Within DFT-r2SCAN, GeVTe3 [R-3] (on the lattice of GeCrTe3) is found to have a net spin moment of 0.4 μ_B/atom. Within DFT-PBEsol, GaBP2 [P3m1] (remark: without LO-TO splitting) is found to have an ω_max(Γ) of 708 cm-1. Within optB88-vdW, ScGa2AlN4 (scandium gallium aluminum nitride) [P-4m2] (-1% biaxial strain in the (110) plane) is found to have a V/N of 12 Å^3/atom. KTlTeSe4 [Cm] (+2.4% biaxial strain in the (001) plane, other dimensions held) was studied in DFT-r2SCAN, where its theoretical Eg equals 1.0 eV. MgRh2ZnGa2 [P-3m1] was studied in BEEF-vdW, where its theoretical Eg equals 0.0 eV. Fr2MoCuI6 (francium molybdenum copper iodide) [Fm-3m] was studied in PBEsol+SOC (remark: not the ground state), where its largest atomic spin magnetic moment equals 2.415 μB and its largest orbital moment magnitude on any atom equals 0.003 μB. Within DFT-r2SCAN, Zr2SnPtS8 (zirconium tin platinum sulfide) [P3m1] (on the lattice of Ti2SnPtS8) is found to have a theoretical Eg of 0.6 eV. Hf3ZrO8 [I-42m] was studied in MS0, where its enthalpy of formation equals -3.7 eV atom⁻¹. θ-Al2Cu [I4/mcm] was studied in AM05, where its DOS near EF (about ±0.2 eV) equals 0.340 states/eV per atom. Within DFT-PBEsol, AgMnInS3 [P1] is found to have a V/N of 22 Å^3/atom. Within BEEF-vdW, Y2IrIn [P4/mmm] is found to have an enthalpy of formation of -0.7 eV atom⁻¹. Within HSE06+D3(BJ), As2SnSe5 [P1] (on the lattice of Sb2SnSe5) is found to have a theoretical Eg of 1.7 eV. Within DFT-r2SCAN, BaAg2GeS4 [I222] (remark: without LO-TO splitting) is found to have an ω_max(Γ) of 384 cm-1. Ta2VN3 (tantalum vanadium nitride) [P-62c] was studied in DFT-PBEsol, where its enthalpy of formation equals -1.3 eV atom⁻¹. the Sr-Ca-Ni-Zn compound SrCaNi2Zn [Imm2] (on the lattice of SrCaPd2Zn) was studied in DFT-r2SCAN (remark: without LO-TO splitting), where its ω_max(Γ) equals 222 cm-1. the W-Pd compound WPd3 [I4/mmm] (+2% uniaxial strain along [110]) was studied in DFT-r2SCAN, where its avg. transverse strain εT equals -0.628 %. the Ba-Ag-Al compound BaAg2Al [R-3m] was studied in DFT-HSE06, where its V/N equals 27 Å^3/atom. WCu5 [R32] was studied in DFT-r2SCAN (remark: doubtful: the cells may be in different spin or electronic states, so their differences needn't come from the stated change), where its DOS near EF (about ±0.2 eV) equals 0.500 states/eV per atom, its direction-averaged Drude plasma frequency equals 2.318 eV, its ab-plane unscreened plasma frequency equals 2.270 eV, its c-axis Drude plasma frequency equals 2.410 eV, its mean ρ0 × λ over crystal directions equals 27.95 10⁻¹⁶ Ω m² and its bulk resistivity × MFP, basal plane equals 30.16 10⁻¹⁶ Ω m². tetragonal LaVO4 [I41/amd] was studied in DFT-PBEsol, where its lowest optical phonon frequency at Γ (imaginary shown as negative) equals 82.39 cm-1, its lattice thermal conductivity at 300 K, averaged over x, y and z equals 7.658 W/m·K, its phonon thermal conductivity perpendicular to the c-axis at 300 K equals 6.742 W/m·K, its lattice thermal conductivity parallel to c (300 K) equals 9.492 W/m·K and its Tr(κL)/3 at 300 K with zero isotopic mass variance equals 7.665 W/m·K. Mg6In2N (magnesium indium nitride) [P4/mmm] was studied in DFT-r2SCAN, where its resistivity ρ at 300 K equals 13 μΩ cm. Within DFT-PBEsol, CoB (cobalt boride) [Cmcm] (remark: without LO-TO splitting) is found to have an ω_max(Γ) of 698 cm-1. Within Tersoff (force field), SiO2 [C2] (-2.4% biaxial strain in the (010) plane, other dimensions held) is found to have a lowest optical phonon frequency at Γ (imaginary shown as negative) of 57.13 cm-1. the W-Ir compound WIr5 [Cmmm] was studied in DFT-PBEsol, where its bulk modulus B equals 376 GPa. Within SevenNet-l3i5 (machine-learned potential), K2AgOI [P4/mmm] is found to have a polycrystalline shear modulus in the Voigt-Reuss-Hill approximation of 12.36 GPa, a Hill Young's modulus EH of 31.30 GPa, an elastic modulus C11 of 29.90 GPa, an elastic modulus C12 of 8.08 GPa, an elastic modulus C13 of 14.47 GPa and an elastic modulus C33 of 98.81 GPa.